{"compound": "1T''-niobium ditelluride", "system": "(0 1 0) face, film 3.6 angstroms in thickness", "method": "DFT-PBEsol", "surface energy σ [J m⁻²]": 0.67}
{"compound": "Pt1 Se1 Te1", "space_group": "P3m1, #156", "method": "r2SCAN+D3(BJ)-ATM", "formation energy [eV/atom]": -0.43}
{"compound": "Au2 Y3", "space_group": "P4/mbm, #127", "system": "(1 0 0) face, film 8.0 angstroms in thickness", "method": "DFT-PBEsol", "WF [eV]": 3.49}
{"compound": "Ge2 Ru2 Th1", "space_group": "I4/mmm, #139", "system": "(1 0 0) face, film 8.5 angstroms in thickness", "method": "DFT (r2SCAN)", "DOS within ~0.2 eV of EF [states/eV per atom]": 0.632}
{"compound": "Ga1 In1 N2", "space_group": "R-3m, #166", "system": "(11-20) face, film 7.8 angstroms in thickness", "method": "DFT-PBE", "remark": "doubtful: it includes the strain energy of another functional's geometry", "surface energy σ [J m⁻²]": 1.32}
{"compound": "β-NaFeO2-type magnesium silicon nitride", "experiment": "band gap = 5.6 eV (X-ray emission and absorption)", "method": "HSE06@PBE", "computed largest eigenvalue gap in the neighborhood of the Fermi level [eV]": 5.699, "computed energy of the lowest unoccupied state relative to the highest occupied state [eV]": 5.699}
{"compound": "nickel disilicide", "space_group": "Fm-3m, #225", "method": "DFT (r2SCAN)", "DOS within ~0.4 eV of EF [states/eV per atom]": 0.264}
{"compound": "Hf1 Re2", "space_group": "P6_3/mmc, #194", "system": "(10-10) face, film 4.5 angstroms in thickness", "method": "PET-MAD-S 1.6 (machine-learned potential)", "surface energy σ [J m⁻²]": 3.20}